First-principles data

In_Cd-doped wurtzite CdS (P63mc, 2.78% of Cd sites, 5.5×10²⁰ cm⁻³), neutral dopants in a periodic supercell, lattice constants fixed at the undoped r2SCAN+rVV10 values, without SOC by TASK on r²SCAN geometries (remark: not checked against measurements) → Fermi level above the conduction band edge 0.718 eV
theta-Al₂O₃ [C2/m], F-Mg pair (F_O–Mg_Al), lowest-energy configuration for each charge state by hybrid DFT (HSE06) (remark: the supercell may bias an open shell's anisotropy; not checked against measurements) → change in formation energy at a hydrostatic volume change of -1.5% (charge +1, Fermi level at the valence band top) 130 meV, change in formation energy at a hydrostatic volume change of +1.5% (charge +1, Fermi level at the valence band top) -133 meV, change in formation energy at -2% biaxial strain in the (001) plane (charge +1, Fermi level at the valence band top) 267 meV, change in formation energy at +2% biaxial strain in the (001) plane (charge +1, Fermi level at the valence band top) -285 meV, change in formation energy at -1% strain under uniaxial stress along [100] (charge +1, Fermi level at the valence band top) 23 meV, change in formation energy at +1% strain under uniaxial stress along [100] (charge +1, Fermi level at the valence band top) -24 meV